Calculated properties

[transition-state theory on rev-vdW-DF2//r2SCAN+rVV10] OH-terminated α-cristobalite SiO2(101), 4.9 single SiOH/nm², reaction O-AlEt2* + O3 → O-AlEt(OOOEt)* (oxidant's insertion; following O-H* + AlEt3 → O-AlEt2* + C2H6; the grafted Al is bonded to one O and one OH of the surface), slab model with a 1.63 nm² lateral cell (remark: not checked against measurements; a barrierless path may exist; a lower path may exist; a spin crossing wasn't calculated; an electron probably moves on adsorption; its electronic state is in doubt; one determinant describes ozone poorly; the surface has already gained unpaired spins): log10 of the surface reaction rate constant in s⁻¹, starting from the adsorbed state, at 100 °C = 9.4, log10 of the surface reaction rate constant in s⁻¹, starting from the adsorbed state, at 200 °C = 10.0, log10 of the surface reaction rate constant in s⁻¹, starting from the adsorbed state, at 300 °C = 10.4, log10 of the surface reaction rate constant in s⁻¹, starting from the adsorbed state, at 400 °C = 10.7